{"compound": "protolytic cleavage of a ligand from Ti(CH3)Cl3 by (CH3)3CNH2 yielding Ti((CH3)3CNH)(CH3)Cl2 and HCl in the gas phase", "method": "ωB97M-V//ωB97X-D3(BJ)", "remark": "this method missed its lab check on activation energies", "enthalpy barrier at 298 K with respect to the free reactants on the singlet potential energy surface [kJ mol⁻¹]": 56.9}
{"compound": "the gas-phase protolysis Ti(CH3)2Cp2 + HCOOH → Ti(HCOO)(CH3)Cp2 + CH4", "method": "ωB97M-V//ωB97X-D3(BJ)", "remark": "this method missed its lab check on activation energies", "enthalpy barrier at 298 K with respect to the free reactants on the singlet potential energy surface [kJ mol⁻¹]": 37.2}
{"compound": "the gas-phase reaction Zn(C2H5)2 → ZnH(C2H5) + C2H4", "method": "ωB97M-V//PBE0-D3(BJ)", "remark": "this method missed its lab check on main-group barriers", "ΔH‡(298 K), single step [kJ mol⁻¹]": 187.7}
{"compound": "gas-phase reaction Hf(CH3O)(MeCp)2(CH3) + HOSiH2OSiH2OH → Hf(OSiH2OSiH2OH)(CH3O)(MeCp)2 + CH4", "system": "path: direct proton transfer from the second OH; second reactant: a molecular model of a pair of neighbouring silanols; surface modeled: silica", "method": "r²SCAN-D4//ωB97X-D3(BJ)", "remark": "not checked against measurements", "enthalpy barrier at 298 K with respect to the free reactants on the singlet potential energy surface [kJ mol⁻¹]": -8.6}
{"compound": "RuClF4 + HCl → RuCl2F3 + HF (gas-phase protonolysis)", "method": "PBE0-D3(BJ)//ωB97X-D3(BJ)", "remark": "the same calculation in ωB97M-V missed its lab check on activation energies; the saddle lies below the separated products", "enthalpy of activation at 298 K relative to the separated reactants on the quartet path [kJ mol⁻¹]": -39.1}
{"compound": "SiH2F2 + H2 → SiH3F + HF (gas-phase protonolysis)", "method": "ωB97M-V//ωB97X-D3(BJ)", "remark": "this method missed its lab check on activation energies", "enthalpy barrier at 298 K with respect to the free reactants on the singlet potential energy surface [kJ mol⁻¹]": 241.1}
{"compound": "Al(C2H5)Cl2 + HCl → AlCl3 + C2H6 (gas-phase protonolysis)", "method": "CCSD(T)//ωB97X-D3(BJ)", "remark": "the same calculation in ωB97M-V missed its lab check on activation energies", "enthalpy barrier at 298 K with respect to the free reactants on the singlet potential energy surface [kJ mol⁻¹]": 14.5}
{"compound": "In(CH3O)(CH3)2 + CH3OH → In(CH3O)2(CH3) + CH4 (gas-phase protonolysis)", "method": "PBE0-D3(BJ)//ωB97X-D3(BJ)", "remark": "the same calculation in ωB97M-V missed its lab check on activation energies", "enthalpy barrier at 298 K with respect to the free reactants on the singlet potential energy surface [kJ mol⁻¹]": 46.2}
{"compound": "BBrI2 + HI → BI3 + HBr (gas-phase protonolysis)", "method": "CCSD(T)//ωB97X-D3(BJ)", "remark": "the same calculation in ωB97M-V missed its lab check on activation energies; its basis overbinds saddles with such heavy atoms, so the barrier is probably too low", "enthalpy barrier at 298 K with respect to the free reactants on the singlet potential energy surface [kJ mol⁻¹]": 83.7}
{"compound": "vapor-phase ligand metathesis of Sn(CH3)4 with Zn(C2H5)2 giving Sn(C2H5)(CH3)3 and Zn(C2H5)(CH3)", "method": "PW6B95-D3(BJ)//ωB97X-D3(BJ)", "remark": "not checked against measurements", "enthalpy barrier at 298 K with respect to the free reactants on the singlet potential energy surface [kJ mol⁻¹]": 123.8}
{"compound": "the gas-phase protolysis In(CH3)3 + HN(CH3)2 → In(N(CH3)2)(CH3)2 + CH4", "method": "PBE0-D3(BJ)//ωB97X-D3(BJ)", "remark": "the same calculation in ωB97M-V missed its lab check on activation energies", "enthalpy barrier at 298 K with respect to the free reactants on the singlet potential energy surface [kJ mol⁻¹]": 48.9}
{"compound": "PtCl2(CO)2 + HBr → PtBrCl(CO)2 + HCl (gas-phase protonolysis)", "method": "CCSD(T)//ωB97X-D3(BJ)", "remark": "the same calculation in ωB97M-V missed its lab check on activation energies; its basis overbinds saddles with such heavy atoms, so the barrier is probably too low", "enthalpy barrier at 298 K with respect to the free reactants on the singlet potential energy surface [kJ mol⁻¹]": 59.6}
{"compound": "gas-phase ligand exchange PtH(MeCp)(CH3)2 + BH3 → PtH2(MeCp)(CH3) + BH2CH3", "method": "PBE0-D3(BJ)//ωB97X-D3(BJ)", "remark": "not checked against measurements; a lower saddle may exist", "enthalpy barrier at 298 K with respect to the free reactants on the singlet potential energy surface [kJ mol⁻¹]": 53.4}
{"compound": "abstraction reaction W(CH3)6 + H → W(CH2)(CH3)5 + H2 in the gas phase", "method": "PW6B95-D3(BJ)//ωB97X-D3(BJ)", "remark": "the same calculation in ωB97M-V missed its lab check on activation energies", "enthalpic barrier at 298 K from infinitely separated reactants along the doublet reaction path [kJ mol⁻¹]": 12.5}
{"compound": "vapor-phase ligand metathesis of SiHF3 with AlH3 giving SiH2F2 and AlH2F", "method": "CCSD(T)//ωB97X-D3(BJ)", "remark": "not checked against measurements", "enthalpy barrier at 298 K with respect to the free reactants on the singlet potential energy surface [kJ mol⁻¹]": 3.7}
{"compound": "gas-phase ligand transfer Hf(N(CH3)2)4 + SiH2I2 -> Hf(N(CH3)2)3I + SiH2IN(CH3)2", "method": "ωB97M-V//ωB97X-D3(BJ)", "remark": "not checked against measurements", "enthalpy barrier at 298 K with respect to the free reactants on the singlet potential energy surface [kJ mol⁻¹]": -21.0}
{"compound": "gas-phase ligand exchange Pt(CH3)2(1,5-cyclooctadiene) + SiCl4 → Pt(CH3)(1,5-cyclooctadiene)Cl + SiCl3CH3", "system": "cod: 1,5-cyclooctadiene", "method": "ωB97M-V//ωB97X-D3(BJ)", "remark": "not checked against measurements; part of the path wasn't followed, so the barrier may be higher", "enthalpy barrier at 298 K with respect to the free reactants on the singlet potential energy surface [kJ mol⁻¹]": 120.4}
{"compound": "gas-phase insertion Ti(CH3)2Cp2 + SiF2 → Ti(SiF2CH3)(CH3)Cp2", "method": "PBE0-D3(BJ)//ωB97X-D3(BJ)", "remark": "the same calculation in ωB97M-V missed its lab check on activation energies", "enthalpy barrier at 298 K with respect to the free reactants on the singlet potential energy surface [kJ mol⁻¹]": -9.8}
{"compound": "gas-phase abstraction MoH2(EtCp)2 + OH → MoH2(cyclo[C(CHCH3)CHCHCHCH])(EtCp) + H2O", "method": "PBE0-D3(BJ)//ωB97X-D3(BJ)", "remark": "the same calculation in ωB97M-V missed its lab check on activation energies", "enthalpic barrier at 298 K from infinitely separated reactants along the doublet reaction path [kJ mol⁻¹]": -53.2}
{"compound": "vapor-phase ligand metathesis of SiHCl3 with SiH4 giving SiH2Cl2 and SiH3Cl", "method": "r²SCAN-D4//ωB97X-D3(BJ)", "remark": "not checked against measurements", "enthalpy barrier at 298 K with respect to the free reactants on the singlet potential energy surface [kJ mol⁻¹]": 178.6}
{"compound": "vapor-phase ligand metathesis of GeH2Cl2 with BH3 giving GeH3Cl and BH2Cl", "method": "r²SCAN-D4//ωB97X-D3(BJ)", "remark": "not checked against measurements", "enthalpy barrier at 298 K with respect to the free reactants on the singlet potential energy surface [kJ mol⁻¹]": 17.7}
{"compound": "gas-phase Cp protonolysis RuEtCp(CO)2 + PH3 → Ru(C2H5)(PH2)(CO)2 + CpH", "method": "PW6B95-D3(BJ)//ωB97X-D3(BJ)", "remark": "the same calculation in ωB97M-V missed its lab check on activation energies; the saddle lies below the separated products", "enthalpy barrier at 298 K with respect to the free reactants on the singlet potential energy surface [kJ mol⁻¹]": 138.0}
{"compound": "the gas-phase protolysis ReF6 + HCl → ReClF5 + HF", "method": "ωB97M-V//ωB97X-D3(BJ)", "remark": "this method missed its lab check on activation energies; strong spin-orbit coupling is left out", "enthalpic barrier at 298 K from infinitely separated reactants along the doublet reaction path [kJ mol⁻¹]": 95.6}
{"compound": "gas-phase oxidative addition of CH3OH at Ru(cod)(CO)2 to form RuH(CH3O)(cod)(CO)2", "system": "cod: 1,5-cyclooctadiene", "method": "ωB97M-V//ωB97X-D3(BJ)", "remark": "this method missed its lab check on activation energies", "enthalpy barrier at 298 K with respect to the free reactants on the singlet potential energy surface [kJ mol⁻¹]": 56.9}
{"compound": "the gas-phase oxidative addition TaHCp2 + NH3 → TaH2(NH2)Cp2", "method": "r²SCAN-D4//ωB97X-D3(BJ)", "remark": "the same calculation in ωB97M-V missed its lab check on activation energies; strong spin-orbit coupling is left out", "H(TS) − H(separated reactants) at 298 K on the triplet (S = 1) surface [kJ mol⁻¹]": 104.0}
{"compound": "the gas-phase protolysis TaCp(CO)4 + PH3 → Ta(PH2)(CO)4 + CpH", "method": "ωB97M-V//ωB97X-D3(BJ)", "remark": "this method missed its lab check on activation energies; the saddle lies below the separated products", "enthalpy barrier at 298 K with respect to the free reactants on the singlet potential energy surface [kJ mol⁻¹]": 220.0}
{"compound": "CrO2Cl2 + CH3OH → CrO2(CH3O)Cl + HCl (gas-phase protonolysis)", "method": "PBE0-D3(BJ)//ωB97X-D3(BJ)", "remark": "the same calculation in ωB97M-V missed its lab check on activation energies", "enthalpy barrier at 298 K with respect to the free reactants on the singlet potential energy surface [kJ mol⁻¹]": 52.4}
{"compound": "gas-phase reaction between SnCl2 and GeH3 yielding SnCl and GeH3Cl by abstraction", "method": "CCSD(T)//ωB97X-D3(BJ)", "remark": "the same calculation in ωB97M-V missed its lab check on activation energies; its basis overbinds saddles with such heavy atoms, so the barrier is probably too low", "enthalpic barrier at 298 K from infinitely separated reactants along the doublet reaction path [kJ mol⁻¹]": -5.4}
{"compound": "gas-phase reaction between AlCl3 and GeH3 yielding AlCl2 and GeH3Cl by abstraction", "method": "r²SCAN-D4//ωB97X-D3(BJ)", "remark": "the same calculation in ωB97M-V missed its lab check on activation energies; the saddle lies below the separated products", "enthalpic barrier at 298 K from infinitely separated reactants along the doublet reaction path [kJ mol⁻¹]": 49.4}
{"compound": "gas-phase metathesis of Ta(CH3)3Cl2 with SiH3N(CH3)2 to form Ta(N(CH3)2)(CH3)2Cl2 and SiH3CH3", "method": "PW6B95-D3(BJ)//ωB97X-D3(BJ)", "remark": "not checked against measurements", "enthalpy barrier at 298 K with respect to the free reactants on the singlet potential energy surface [kJ mol⁻¹]": 66.3}
{"compound": "vapor-phase ligand metathesis of GeH2(CH3)2 with Al(CH3)3 giving GeH(CH3)3 and AlH(CH3)2", "method": "PW6B95-D3(BJ)//ωB97X-D3(BJ)", "remark": "not checked against measurements", "enthalpy barrier at 298 K with respect to the free reactants on the singlet potential energy surface [kJ mol⁻¹]": 84.9}
{"compound": "the gas-phase protolysis Ti(CH3O)I3 + CH3OH → Ti(CH3O)2I2 + HI", "method": "r²SCAN-D4//ωB97X-D3(BJ)", "remark": "the same calculation in ωB97M-V missed its lab check on activation energies", "enthalpy barrier at 298 K with respect to the free reactants on the singlet potential energy surface [kJ mol⁻¹]": -2.4}